First-principles data

According to r²SCAN, Ta3VMo4 [P4/mmm] has an absorption cross section per unit volume of a small sphere in water from 400 to 700 nm of 12 μm²/μm³ and an absorption cross section per unit volume of a small sphere in water from 700 to 1350 nm of 4.2 μm²/μm³. At the r²SCAN+rVV10 level, GaBi2 [P6/mmm] shows a plasma frequency of 8.33 eV, a root mean square (RMS) electron velocity on the Fermi surface of 12.8 ×10⁵ m/s, a ρ0λ product of 9.57 ×10⁻¹⁶ Ω m², a minimum plasma frequency of 8.00 eV, a ħω_p (max) of 8.94 eV and a resistivity–mean free path product along the best axis of 8.35 ×10⁻¹⁶ Ω m². According to r²SCAN, RbK2H3 [Immm] has an abs(CQ) for K of 0.563 MHz and a frequency of the uppermost K NQR line of 0.321 MHz. At the r²SCAN level, Y6MnSn2 [P-62m] shows a density of states at the Fermi level with spin-orbit coupling of 0.60 per eV per atom. According to r²SCAN, Ca3Ni4In2 [C2/m] has a N(EF) of 0.68 per eV per atom. At the r²SCAN level, Ca5Y3S8 [R-3m] shows a minimum Y–S interatomic distance of 2.78 Å and a minimum Ca–S interatomic distance of 2.81 Å. In experiments on MgTiO3 (R-3), the band gap is 3.7 eV (298 K). At the HSE level, lithium niobate-type magnesium titanate shows a calculated E_gap of 5.11 eV. According to r²SCAN, Sr3CaPd [C2/m] (remark: metallic, and in good metals electrons carry most of the heat) has a Pugh's ductility index (B/G) of 1.73, a longitudinal wave velocity of 3.20 km s⁻¹, a speed of sound (transverse waves) of 1.83 km s⁻¹, a Debye sound velocity vD of 2.03 km s⁻¹, a Debye temperature of 172 K and a κL,min of 0.31 W/(m·K).